Relaxed structures from a DFT study of an N vacancy near the interface of Al2O3 on Al0.25Ga0.75N(0001)

They can include metastable forms and reference structures, such as a clean host or a free molecule. Learned potentials proposed many of the starting structures, and made any amorphous part.

A periodic cell (Al71Ga56H4N74O79, charge -4, net moment 1 μB), relaxed in r2SCAN:
284
Lattice="11.4785 0 0 -0.4415 11.47 0 -0.3357 -0.4538 23.5157" pbc="T T T"
N 5.56 3.179 0.012
N 0.805 10.093 0.045
N 2.555 3.993 0.106
N 0.366 1.65 0.201
N 8.732 2.36 0.16
N 11.008 4.706 0.157
N 4.691 6.304 0.231
N 6.886 8.635 0.192
N 6.517 0.172 0.329
N 1.726 7.075 0.282
N 10.045 7.9 0.326
N 3.93 9.334 0.264
N 9.106 10.917 0.334
Ga 9.305 5.923 0.459
Al 5.174 1.473 0.721
Ga 2.175 2.182 0.712
Ga 7.37 3.874 0.716
Ga 10.465 2.974 0.761
Ga 4.336 4.48 0.775
Ga 1.221 5.237 0.815
Ga 0.335 8.344 0.846
Ga 2.55 10.634 0.751
Ga 10.947 11.319 0.806
Al 8.272 0.715 0.887
Ga 6.627 6.669 0.855
Al 3.475 7.572 0.854
Ga 8.643 9.074 0.894
Al 5.648 9.843 0.876
N 9.547 5.989 2.647
N 5.146 1.395 2.668
N 2.137 2.163 2.691
N 10.494 2.941 2.715
N 4.294 4.487 2.735
N 3.364 7.563 2.74
N 2.527 10.67 2.715
N 8.219 0.666 2.767
N 7.369 3.693 2.755
N 1.223 5.299 2.765
N 6.463 6.827 2.837
N 0.37 8.297 2.791
N 8.69 9.086 2.817
N 5.628 9.904 2.76
N 10.931 11.36 2.751
Al 6.48 0.188 3.342
Al 3.423 0.929 3.332
Ga 5.615 3.191 3.338
Ga 2.525 3.971 3.343
Ga 10.888 4.759 3.308
Ga 7.807 5.503 3.335
Ga 10.021 7.754 3.309
Ga 0.348 1.69 3.351
Ga 8.714 2.461 3.362
Ga 4.714 6.285 3.374
Al 1.653 7.04 3.372
Ga 6.922 8.59 3.424
Ga 3.843 9.363 3.35
Ga 0.784 10.1 3.392
Ga 9.144 10.875 3.387
N 6.5 0.177 5.245
N 3.388 0.887 5.252
N 0.298 1.714 5.313
N 8.769 2.462 5.327
N 5.615 3.207 5.301
N 2.525 3.967 5.297
N 10.9 4.7 5.306
N 7.789 5.539 5.319
N 4.76 6.307 5.339
N 1.644 7.032 5.271
N 10.009 7.824 5.298
N 3.818 9.383 5.305
N 0.809 10.12 5.342
N 9.156 10.829 5.346
N 6.969 8.569 5.381
Ga 8.27 0.672 5.927
Ga 5.155 1.424 5.912
Ga 2.081 2.185 5.944
Al 10.488 2.957 5.931
Ga 7.398 3.729 5.91
Ga 4.293 4.501 5.904
Ga 1.191 5.245 5.929
Ga 9.586 6.017 5.903
Al 6.508 6.801 5.9
Ga 3.401 7.577 5.927
Ga 0.314 8.315 5.919
Al 8.722 9.073 5.919
Ga 5.611 9.867 5.923
Al 2.532 10.625 5.924
Ga 11.371 -0.088 5.957
N 10.482 2.897 7.849
N 4.253 4.49 7.85
N 6.515 6.803 7.8
N 8.742 9.091 7.822
N 2.557 10.602 7.827
N -0.07 -0.053 7.921
N 8.27 0.699 7.891
N 5.145 1.442 7.867
N 2.045 2.223 7.929
N 7.424 3.693 7.878
N 1.24 5.218 7.916
N 9.608 6.005 7.859
N 3.418 7.626 7.885
N 0.331 8.312 7.879
N 5.566 9.874 7.877
Ga 5.615 3.233 8.448
Ga 4.742 6.296 8.421
Ga 6.951 8.613 8.435
Ga 6.49 0.189 8.509
Ga 3.381 0.915 8.518
Al 0.315 1.689 8.537
Al 8.737 2.443 8.455
Al 2.555 3.966 8.482
Ga 10.9 4.711 8.499
Ga 7.831 5.521 8.463
Ga 1.66 7.045 8.506
Ga 10.046 7.784 8.506
Al 3.841 9.378 8.481
Ga 0.796 10.089 8.536
Ga 9.184 10.877 8.495
N 8.767 2.461 10.347
N 5.593 3.267 10.396
N 2.652 3.973 10.398
N 7.807 5.534 10.425
N 4.759 6.275 10.352
N 6.925 8.696 10.38
N 3.849 9.418 10.387
N 9.209 10.874 10.446
N 6.457 0.202 10.478
N 3.363 0.881 10.497
N 0.29 1.682 10.491
N 10.869 4.683 10.481
N 1.683 7.022 10.493
N 10.053 7.754 10.462
N 0.852 10.043 10.51
Ga 7.399 3.714 10.917
Ga 1.224 5.191 10.887
Ga 5.114 1.509 11.045
Al 10.448 2.925 11.037
Al 4.371 4.559 10.997
Ga 6.5 6.864 10.954
Ga 3.48 7.594 10.979
Ga 8.741 9.1 10.994
Al 5.59 9.908 10.992
Ga 8.279 0.676 11.054
Ga 2.073 2.222 11.059
Al 2.545 10.6 11.132
Ga -0.064 -0.188 11.182
Ga 9.54 5.999 11.183
Ga 0.333 8.253 11.155
H 8.313 0.694 12.587
O 1.165 4.976 12.729
O 6.59 7.337 12.732
O 5.349 9.905 12.743
O 7.322 3.365 12.762
O 4.722 4.753 12.776
O 3.871 7.485 12.793
O 9.052 8.96 12.829
O 4.728 2.023 12.883
O 10.398 2.965 12.873
O 2.596 10.809 12.945
O 1.872 2.412 12.993
O 8.981 6.102 13.036
O -0.247 10.693 12.992
O 0.228 7.875 13.084
Al 5.682 3.386 13.643
Al 8.149 7.642 13.555
Al 8.753 2.85 13.737
Al 0.52 3.536 13.651
Al 5.322 8.284 13.699
Al 3.98 6.036 13.809
Al 0.837 6.364 13.783
Al 4.183 10.728 13.84
Al 10.564 9.184 13.945
Al 3.307 2.172 14.011
Al 1.123 11.175 14.187
O 8.643 1.275 14.601
O -0.364 5.359 14.609
O 2.404 6.163 14.669
Al 9.338 5.705 14.807
O 6.961 8.559 14.761
O 5.507 0.405 14.854
O 4.139 3.517 14.9
O 5.104 6.765 14.924
O 4.25 9.299 14.874
O 0.385 0.835 14.978
O 9.02 3.947 15.047
O 9.601 7.614 14.992
O 3.053 0.746 15.067
O 6.674 2.914 15.103
O 0.758 9.69 15.146
O 9.46 10.197 15.114
Al 10.132 0.455 15.218
Al 7.017 1.09 15.448
O 0.876 3.354 15.382
O 7.52 5.843 15.548
Al 7.996 9.546 15.853
Al 6.511 7.232 16.016
Al 7.508 4.128 16.186
Al -0.086 4.728 16.322
Al 4.465 0.785 16.414
Al 2.362 6.358 16.438
O 7.255 11.014 16.416
Al 0.542 1.9 16.509
Al 4.349 3.857 16.637
Al 4.025 9.036 16.565
O 10.267 1.304 16.725
O 2.508 8.11 16.724
O 9.762 5.706 16.786
Al 0.993 9.15 16.79
O 0.757 6.12 16.907
Al 9.661 7.493 16.901
O 7.986 8.164 16.976
O 6.152 1.35 17.058
O 5.951 4.413 17.247
O 5.307 7.946 17.214
O 3.847 2.294 17.295
O 3.298 5.145 17.311
O 10.81 8.801 17.297
O 3.954 10.662 17.303
O -0.173 3.388 17.528
O 8.521 3.702 17.655
O 1.436 1.17 17.84
Al 7.182 0.31 17.948
Al 9.65 2.385 17.953
O 1.59 9.802 18.373
Al 9.139 5.262 18.506
O 8.515 1.123 18.661
O 9.745 7.145 18.837
Al 5.074 7.593 18.943
Al 10.253 9.172 19.002
Al 1.509 -0.08 19.06
Al 3.491 2.3 19.062
Al 5.982 4.592 19.055
O 5.894 10.743 19.093
O 2.174 3.575 19.216
O 3.743 8.727 19.238
O 8.658 10.024 19.159
Al 4.083 10.565 19.221
O -0.635 10.877 19.209
Al 0.31 3.39 19.334
Al 2.972 5.234 19.268
O 4.715 5.915 19.3
O 3.412 0.527 19.449
O 10.639 2.033 19.448
O 10.698 4.879 19.375
O 1.738 6.559 19.371
O 7.614 5.175 19.533
Al 1.956 8.368 19.533
Al 9.874 0.387 19.571
O 4.961 3.239 19.638
Al -0.152 6.567 19.685
Al 7.1 9.643 19.74
O 6.471 8.068 19.788
O 0.143 8.406 19.926
O 1.59 -0.344 20.996
O 6.719 1.88 21.246
O 0.561 3.615 21.188
O 3.159 5.017 21.172
O 3.974 10.515 21.178
O 9.329 0.497 21.284
O 3.391 2.208 21.307
O 9.003 3.61 21.315
O 2.048 8.593 21.343
Al 7.818 5.114 21.433
O 10.851 6.277 21.427
Al 3.178 0.373 21.544
Al 5.35 2.884 21.536
O 5.985 4.736 21.537
O 7.988 6.977 21.507
O 7.212 9.732 21.498
O 4.814 7.565 21.587
O 10.02 9.182 21.566
Al 0.461 9.519 21.622
Al 8.341 1.987 21.798
Al 2.252 3.579 21.75
Al 10.552 4.453 21.828
Al 6.598 8.046 21.796
Al 4.563 5.811 21.916
Al 3.662 8.915 21.927
Al 9.622 7.409 22.035
Al 8.757 10.376 22.039
H 0.005 1.18 22.695
H 6.227 -0.302 22.82
H 1.354 6.638 22.777
N 3.161 0.442 23.506

A periodic cell (Al71Ga56H4N74O79, charge -4, net moment 1 μB), relaxed in r2SCAN:
284
Lattice="11.4785 0 0 -0.4415 11.47 0 -0.3357 -0.4538 23.5157" pbc="T T T"
N 3.486 0.888 0.001
N 8.771 2.35 0.118
N 2.516 4.016 0.125
N 0.8 10.108 0.05
N 0.364 1.694 0.202
N 10.94 4.818 0.17
N 4.678 6.309 0.203
N 6.905 8.625 0.201
N 6.531 0.179 0.309
Ga 7.391 4.002 0.307
N 1.727 7.105 0.298
N 10.063 7.89 0.349
N 3.944 9.341 0.264
N 9.11 10.916 0.333
Al 5.178 1.489 0.698
Ga 2.182 2.196 0.721
Ga 4.338 4.488 0.747
Ga 10.452 3.03 0.753
Ga 1.205 5.274 0.828
Ga 2.559 10.639 0.758
Ga 10.948 11.357 0.802
Al 8.285 0.74 0.872
Ga 9.363 6.064 0.882
Ga 6.727 6.694 0.876
Al 3.492 7.578 0.858
Ga 0.35 8.374 0.866
Ga 8.656 9.088 0.918
Al 5.666 9.849 0.869
N 5.175 1.431 2.648
N 7.414 3.799 2.604
N 2.156 2.188 2.696
N 10.522 2.994 2.709
N 4.318 4.516 2.712
N 3.386 7.589 2.744
N 2.553 10.698 2.719
N 10.947 11.394 2.748
N 8.236 0.713 2.753
N 1.253 5.328 2.776
N 0.398 8.341 2.81
N 8.719 9.121 2.838
N 5.653 9.932 2.754
N 9.648 6.055 2.868
N 6.486 6.863 2.857
Al 6.5 0.223 3.329
Al 3.454 0.963 3.325
Ga 0.362 1.724 3.349
Ga 8.712 2.54 3.301
Ga 5.684 3.248 3.262
Ga 2.562 3.995 3.338
Ga 10.958 4.769 3.392
Ga 7.831 5.54 3.354
Ga 4.738 6.308 3.368
Al 1.679 7.071 3.385
Ga 10.073 7.842 3.412
Ga 6.943 8.624 3.439
Ga 3.868 9.388 3.351
Ga 0.81 10.146 3.401
Ga 9.157 10.925 3.392
N 6.522 0.205 5.235
N 3.414 0.916 5.247
N 0.316 1.741 5.313
N 8.784 2.504 5.291
N 5.656 3.24 5.254
N 2.553 3.992 5.295
N 7.812 5.569 5.336
N 4.782 6.332 5.337
N 1.664 7.06 5.284
N 3.841 9.409 5.306
N 10.94 4.718 5.362
N 10.038 7.878 5.368
N 6.992 8.602 5.395
N 0.832 10.154 5.351
N 9.173 10.865 5.35
Ga 8.287 0.716 5.914
Ga 5.184 1.464 5.89
Ga 2.102 2.212 5.939
Al 10.501 2.974 5.939
Ga 7.421 3.757 5.91
Ga 4.328 4.519 5.889
Ga 9.611 6.046 5.916
Al 6.528 6.83 5.905
Ga 3.427 7.601 5.929
Al 8.736 9.118 5.949
Ga 5.631 9.9 5.925
Al 2.558 10.656 5.925
Ga 11.389 -0.058 5.964
Ga 1.232 5.27 5.954
Ga 0.352 8.352 5.951
N 4.276 4.506 7.841
N 6.533 6.827 7.806
N 8.755 9.122 7.847
N 2.574 10.623 7.828
N -0.055 -0.032 7.928
N 8.285 0.726 7.886
N 5.165 1.466 7.853
N 2.061 2.244 7.927
N 10.494 2.912 7.855
N 7.443 3.714 7.878
N 1.264 5.239 7.934
N 9.626 6.028 7.872
N 3.436 7.645 7.887
N 0.354 8.334 7.903
N 5.583 9.898 7.879
Ga 5.636 3.252 8.447
Ga 4.76 6.313 8.418
Ga 6.963 8.636 8.445
Ga 6.506 0.213 8.506
Ga 3.401 0.938 8.511
Al 0.332 1.71 8.541
Al 8.751 2.464 8.462
Al 2.578 3.982 8.485
Ga 10.917 4.729 8.504
Ga 7.846 5.541 8.467
Ga 1.682 7.064 8.521
Ga 10.062 7.808 8.516
Al 3.859 9.397 8.48
Ga 0.812 10.114 8.545
Ga 9.196 10.907 8.509
N 4.771 6.286 10.348
N 8.779 2.476 10.353
N 5.611 3.277 10.395
N 2.669 3.984 10.402
N 7.817 5.547 10.429
N 6.936 8.709 10.39
N 3.862 9.427 10.383
N 6.471 0.213 10.479
N 3.377 0.892 10.493
N 0.304 1.696 10.496
N 10.88 4.695 10.486
N 1.695 7.032 10.505
N 10.062 7.769 10.473
N 0.857 10.056 10.518
N 9.218 10.893 10.465
Ga 7.412 3.727 10.928
Ga 1.237 5.198 10.892
Ga 5.128 1.517 11.04
Al 10.461 2.936 11.044
Al 4.389 4.57 10.993
Ga 6.508 6.875 10.956
Ga 3.493 7.604 10.981
Ga 8.75 9.114 11.004
Al 5.599 9.92 10.998
Ga 8.288 0.695 11.064
Ga 2.087 2.232 11.062
Al 2.556 10.606 11.12
Ga -0.052 -0.172 11.196
Ga 9.55 6.01 11.188
Ga 0.343 8.263 11.161
H 8.314 0.738 12.6
O 1.159 4.969 12.732
O 6.588 7.339 12.737
O 5.347 9.907 12.747
O 7.335 3.36 12.773
O 4.747 4.76 12.766
O 3.877 7.484 12.794
O 9.053 8.96 12.843
O 4.744 2.012 12.879
O 10.409 2.954 12.883
O 2.593 10.776 12.925
O 1.877 2.407 13.004
O 8.973 6.098 13.04
O -0.25 10.703 13.015
O 0.219 7.868 13.091
Al 5.692 3.38 13.641
Al 8.147 7.638 13.559
Al 8.766 2.83 13.746
Al 0.524 3.533 13.665
Al 5.319 8.287 13.702
Al 3.985 6.03 13.805
Al 0.822 6.353 13.788
Al 4.171 10.732 13.841
Al 3.322 2.158 14
Al 10.569 9.175 13.95
Al 1.146 11.143 14.189
O 8.686 1.266 14.644
O -0.381 5.338 14.609
O 2.4 6.159 14.652
O 5.551 0.381 14.843
Al 9.316 5.688 14.809
O 6.96 8.547 14.771
O 4.145 3.53 14.86
O 5.093 6.766 14.934
O 4.243 9.299 14.877
O 3.105 0.68 15.013
O 0.444 0.802 15.046
O 9.582 7.59 15.008
O 6.671 2.886 15.113
O 9.009 3.934 15.057
O 0.767 9.656 15.149
O 9.478 10.177 15.134
Al 10.177 0.429 15.246
O 0.871 3.344 15.401
Al 7.045 1.07 15.464
O 7.503 5.823 15.561
Al 8.007 9.522 15.857
Al 6.502 7.219 16.025
Al 7.483 4.109 16.203
Al -0.116 4.721 16.331
Al 4.508 0.738 16.377
Al 2.351 6.333 16.419
O 7.262 10.984 16.422
Al 0.56 1.907 16.551
Al 4.347 3.841 16.605
Al 4.029 9.014 16.566
O 2.519 8.079 16.735
O 10.318 1.239 16.777
O 9.737 5.681 16.819
Al 0.993 9.095 16.787
O 0.733 6.13 16.87
Al 9.643 7.462 16.918
O 7.979 8.15 16.992
O 6.152 1.307 17.072
O 3.808 2.246 17.146
O 5.315 7.944 17.233
O 5.923 4.387 17.261
O 3.251 5.09 17.271
O 10.809 8.759 17.306
O 3.958 10.641 17.308
O -0.213 3.371 17.528
O 8.504 3.662 17.652
Al 9.626 2.349 17.946
Al 7.167 0.249 17.958
O 1.508 1.272 17.969
O 1.573 9.778 18.368
Al 9.082 5.212 18.539
O 8.497 1.082 18.643
Al 3.256 2.217 18.84
O 9.709 7.137 18.87
Al 5.066 7.564 18.958
Al 10.256 9.157 18.996
Al 1.512 -0.115 19.098
Al 5.85 4.535 19.103
O 5.907 10.651 19.105
O 2.074 3.582 19.163
Al 2.906 5.201 19.243
O 4.612 5.911 19.246
O 8.66 9.988 19.163
Al 4.083 10.549 19.233
O -0.642 10.876 19.179
Al 0.256 3.374 19.339
O 1.681 6.551 19.349
O 3.743 8.715 19.257
O 10.673 4.868 19.381
O 3.391 0.492 19.45
O 10.588 2.02 19.46
O 4.749 3.16 19.516
O 7.536 5.069 19.542
Al 1.947 8.346 19.538
Al 9.846 0.357 19.561
Al -0.193 6.557 19.695
Al 7.116 9.529 19.728
O 6.523 7.927 19.802
O 0.127 8.403 19.956
O 1.569 -0.378 21.004
O 6.718 2.003 21.14
O 0.534 3.56 21.202
O 3.031 5.026 21.154
O 3.967 10.517 21.188
O 9.267 0.467 21.261
O 9.05 3.678 21.336
O 5.732 4.691 21.283
O 3.314 2.181 21.357
Al 5.203 2.826 21.434
Al 7.583 4.843 21.437
O 10.782 6.246 21.44
O 2.05 8.569 21.35
O 7.248 9.591 21.487
Al 3.15 0.363 21.56
O 4.806 7.548 21.572
O 9.985 9.133 21.588
Al 0.456 9.485 21.637
O 7.964 6.675 21.705
Al 8.331 2.017 21.775
Al 2.216 3.559 21.775
Al 10.595 4.445 21.827
Al 6.615 7.913 21.816
Al 4.445 5.804 21.888
Al 3.669 8.911 21.927
Al 8.735 10.353 22.041
Al 9.586 7.383 22.061
H 0.008 1.222 22.696
H 6.228 -0.308 22.8
H 1.365 6.665 22.793
N 5.163 2.713 23.447

A periodic cell (Al71Ga56H4N74O79, charge -3), relaxed in r2SCAN:
284
Lattice="11.4785 0 0 -0.4415 11.47 0 -0.3357 -0.4538 23.5157" pbc="T T T"
N 2.481 4.018 0.114
N 0.808 10.142 0.051
N 0.307 1.731 0.204
N 8.649 2.475 0.164
N 10.871 4.87 0.183
N 4.718 6.282 0.207
N 6.932 8.551 0.186
N 6.522 0.146 0.314
N 1.748 7.099 0.29
N 10.124 7.974 0.325
N 3.949 9.327 0.257
N 9.091 10.967 0.333
Al 5.14 1.431 0.706
Ga 2.152 2.195 0.719
Ga 7.168 3.877 0.694
Ga 4.314 4.471 0.742
Ga 10.408 3.065 0.785
Ga 1.185 5.283 0.828
Ga 6.881 6.462 0.826
Ga 2.566 10.63 0.763
Ga 10.94 11.371 0.809
Al 8.252 0.767 0.886
Ga 9.44 6.189 0.901
Al 3.526 7.555 0.852
Ga 0.403 8.405 0.867
Ga 8.659 9.1 0.905
Al 5.684 9.789 0.862
N 5.171 1.386 2.656
N 2.153 2.166 2.693
N 10.512 2.977 2.725
N 7.406 3.709 2.748
N 4.323 4.471 2.709
N 3.417 7.552 2.737
N 5.674 9.877 2.746
N 2.563 10.669 2.72
N 8.237 0.685 2.76
N 1.256 5.308 2.771
N 6.559 6.763 2.771
N 0.422 8.321 2.807
N 8.738 9.094 2.822
N 10.95 11.377 2.75
N 9.667 6.033 2.873
Al 6.503 0.174 3.334
Al 3.448 0.933 3.332
Ga 5.646 3.186 3.333
Ga 2.562 3.974 3.34
Ga 4.783 6.265 3.331
Ga 3.881 9.356 3.348
Ga 0.365 1.704 3.358
Ga 8.733 2.472 3.378
Ga 10.974 4.75 3.412
Ga 7.871 5.484 3.412
Al 1.703 7.048 3.383
Ga 10.096 7.828 3.419
Ga 6.969 8.55 3.397
Ga 0.818 10.128 3.405
Ga 9.161 10.894 3.394
N 6.528 0.171 5.238
N 3.416 0.89 5.25
N 0.322 1.718 5.318
N 8.799 2.464 5.338
N 5.65 3.204 5.295
N 2.559 3.971 5.295
N 4.81 6.305 5.308
N 1.679 7.035 5.28
N 3.85 9.383 5.3
N 9.178 10.835 5.35
N 10.949 4.693 5.373
N 7.83 5.534 5.363
N 10.052 7.851 5.367
N 7.003 8.554 5.36
N 0.838 10.131 5.351
Ga 8.292 0.673 5.934
Ga 5.185 1.421 5.908
Ga 2.11 2.189 5.945
Ga 7.425 3.72 5.932
Ga 4.33 4.503 5.895
Ga 9.63 6.025 5.935
Al 6.541 6.799 5.916
Ga 3.446 7.572 5.917
Al 8.741 9.086 5.942
Ga 5.645 9.859 5.914
Al 2.565 10.628 5.925
Ga -0.083 -0.083 5.967
Al 10.517 2.95 5.962
Ga 1.243 5.25 5.96
Ga 0.367 8.329 5.952
N 4.28 4.491 7.843
N 6.541 6.805 7.808
N 8.759 9.099 7.839
N 2.581 10.6 7.827
N -0.049 -0.052 7.929
N 8.291 0.7 7.896
N 5.171 1.439 7.864
N 2.068 2.224 7.93
N 10.505 2.894 7.871
N 7.45 3.691 7.892
N 1.272 5.221 7.937
N 9.636 6.008 7.882
N 3.447 7.623 7.876
N 0.362 8.315 7.902
N 5.593 9.872 7.869
Ga 5.638 3.231 8.447
Ga 4.767 6.295 8.421
Ga 6.97 8.614 8.447
Ga 6.513 0.185 8.509
Ga 3.405 0.914 8.513
Al 0.34 1.687 8.546
Al 8.759 2.44 8.469
Al 2.584 3.964 8.487
Ga 10.927 4.711 8.514
Ga 7.855 5.521 8.472
Ga 1.693 7.047 8.517
Ga 10.07 7.791 8.516
Al 3.867 9.375 8.475
Ga 0.82 10.095 8.545
Ga 9.204 10.883 8.509
N 4.776 6.274 10.347
N 8.788 2.459 10.357
N 5.613 3.263 10.392
N 2.673 3.97 10.402
N 7.824 5.534 10.43
N 6.942 8.694 10.388
N 3.867 9.413 10.379
N 6.478 0.196 10.48
N 3.38 0.877 10.49
N 0.31 1.68 10.496
N 10.889 4.684 10.494
N 1.702 7.021 10.501
N 10.069 7.759 10.471
N 0.862 10.044 10.519
N 9.224 10.88 10.461
Ga 7.418 3.713 10.915
Ga 1.247 5.188 10.892
Ga 5.133 1.502 11.029
Al 10.469 2.923 11.043
Al 4.393 4.558 10.989
Ga 6.513 6.86 10.957
Ga 3.498 7.592 10.978
Ga 8.755 9.103 10.998
Al 5.604 9.904 10.994
Ga 8.294 0.679 11.066
Ga 2.091 2.218 11.056
Al 2.561 10.594 11.12
Ga -0.048 -0.184 11.193
Ga 9.556 6.001 11.184
Ga 0.349 8.253 11.155
H 8.325 0.719 12.603
O 1.188 4.97 12.735
O 6.586 7.331 12.736
O 5.348 9.896 12.742
O 7.338 3.352 12.756
O 4.753 4.759 12.76
O 3.873 7.475 12.793
O 9.053 8.968 12.836
O 4.741 2.004 12.864
O 10.419 2.953 12.882
O 2.596 10.784 12.927
O 1.868 2.394 12.997
O 8.982 6.111 13.032
O -0.249 10.716 13.015
O 0.229 7.877 13.082
Al 8.145 7.647 13.549
Al 5.69 3.374 13.611
Al 8.771 2.831 13.728
Al 0.533 3.537 13.659
Al 5.316 8.279 13.696
Al 3.986 6.023 13.805
Al 0.84 6.364 13.776
Al 4.176 10.722 13.832
Al 10.566 9.184 13.945
Al 3.318 2.145 13.979
Al 1.142 11.157 14.189
O 8.684 1.281 14.647
O -0.365 5.35 14.596
O 2.404 6.168 14.666
O 5.536 0.383 14.836
O 4.115 3.526 14.833
Al 9.332 5.704 14.791
O 6.955 8.558 14.76
O 5.093 6.765 14.935
O 4.241 9.295 14.874
O 3.088 0.696 15.024
O 9.002 3.951 15.028
O 9.599 7.615 14.992
O 0.44 0.811 15.061
O 6.659 2.889 15.082
O 0.767 9.668 15.144
O 9.471 10.195 15.129
Al 10.172 0.445 15.253
Al 7.031 1.081 15.446
O 0.872 3.355 15.404
O 7.512 5.847 15.555
Al 7.993 9.547 15.84
Al 6.502 7.236 16.017
Al 7.474 4.121 16.144
Al -0.096 4.738 16.313
Al 4.49 0.752 16.369
Al 2.348 6.357 16.429
O 7.247 11.004 16.416
Al 0.554 1.927 16.557
Al 4.291 3.846 16.562
Al 4.027 9.028 16.564
O 10.314 1.263 16.787
O 9.755 5.711 16.767
O 2.511 8.102 16.751
Al 0.992 9.13 16.785
O 0.734 6.142 16.893
Al 9.651 7.503 16.886
O 7.982 8.178 16.978
O 6.133 1.333 17.055
O 3.789 2.263 17.157
O 5.885 4.388 17.168
O 5.312 7.956 17.234
O 3.24 5.102 17.288
O 10.804 8.806 17.3
O 3.945 10.655 17.304
O -0.225 3.405 17.534
O 8.487 3.695 17.614
Al 7.147 0.277 17.943
Al 9.603 2.381 17.932
O 1.492 1.325 18.003
Al 9.098 5.265 18.433
O 1.557 9.814 18.375
O 8.471 1.117 18.635
Al 3.227 2.241 18.847
O 9.701 7.141 18.824
Al 5.815 4.548 18.95
Al 5.06 7.591 18.96
Al 10.254 9.225 18.979
Al 1.502 -0.08 19.109
O 5.889 10.689 19.1
O 2.053 3.612 19.206
O 8.651 10.034 19.183
Al 4.067 10.568 19.227
O -0.662 10.943 19.186
Al 0.225 3.414 19.345
Al 2.908 5.221 19.259
O 4.633 5.923 19.252
O 3.728 8.73 19.258
O 10.607 4.885 19.402
O 7.481 5.179 19.366
O 1.671 6.564 19.371
O 3.388 0.518 19.451
O 10.523 2.092 19.488
O 4.747 3.227 19.529
Al 1.929 8.368 19.536
Al 9.815 0.413 19.578
Al -0.214 6.585 19.675
Al 7.099 9.581 19.732
O 6.507 7.98 19.809
O 0.099 8.429 19.939
O 1.558 -0.339 21.003
O 6.693 2.044 21.131
Al 7.59 5.093 21.136
O 0.481 3.62 21.221
O 3.077 5.025 21.163
O 3.956 10.531 21.186
O 9.23 0.555 21.291
O 3.302 2.206 21.347
O 2.028 8.6 21.345
Al 5.19 2.855 21.437
O 5.855 4.732 21.407
O 10.769 6.296 21.429
O 8.859 3.865 21.477
O 7.229 9.653 21.494
Al 3.147 0.383 21.559
O 8 6.774 21.622
O 4.801 7.561 21.565
O 9.987 9.22 21.581
Al 0.452 9.535 21.642
Al 8.263 2.081 21.808
Al 2.189 3.581 21.761
Al 10.54 4.52 21.834
Al 6.602 7.974 21.812
Al 4.479 5.817 21.905
Al 3.653 8.922 21.92
Al 9.618 7.476 22.046
Al 8.718 10.417 22.043
H -0.042 1.254 22.698
H 6.219 -0.336 22.805
H 1.383 6.666 22.785
N 5.113 2.646 23.448
N 3.119 0.428 23.513
